Calculated properties

Calculations on zirconium monosilicide (space group F-43m) with DFT-HSE06 (remark: doubtful: it includes the strain energy of another functional's geometry) yield a total energy with respect to the Cmcm structure of 1431 meV per atom.